Calculated properties

Formula; Symmetry; System; Method; Remark; Result
bond scission of adsorbed CH3N(C)CHCH(O)N(CH3)CH3 that gives CH3N(C)CHCH(O)N(CH2)CH3* and H* on cobalt (0001); -; -; rev-vdW-DF2; this method missed its lab check; activation energy from the adsorbed reactant 0.97 eV
(10-14) surface of NiCl2; -; reaction Ni* + Cl* + Hacnac(g) → Ni(acnac)* + HCl(g) (acnac = 4-iminopent-2-en-2-olate) at a top Ni atom (originally bonded to 5 Cl), lateral cell area of 1.44 nm²; ωB97M-V//r2SCAN+rVV10; not checked against measurements; ligand-uptake reaction energy 0.02 eV
4H-silicon carbide; -; vacancy-sulfur pair (V_Si–S_C), 4H polytype, charge -1, spin 1/2, on the hexagonal site of C and the quasi-cubic site of Si, about C1 symmetry, nucleus: C with 3 Si at 1.79 Å, 3.41 Å from the atom with the most spin; PBEsol on HSE06 geometries; -; "¹³C Fermi contact term a 15.5 MHz; ¹³C anisotropic hyperfine parameter b (A∥ = a + 2b) 9.15 MHz; atomic spin population (Voronoi partitioning) 0.103 electrons"
molybdenum phosphide (MoP); P-6m2, No. 187; bound O–vacancy pair, with the vacancy on the P site,, P vacancy creation plus O insertion beside 3 Mo, chemical potentials set by O2 gas and pure phosphorus; RPBE on rescaled r2SCAN geometries; not checked against measurements; "dissolution energy neglecting zero-point vibrations 0.93 eV; zero-point-corrected dissolution energy (zero-point term from r²SCAN) 0.95 eV"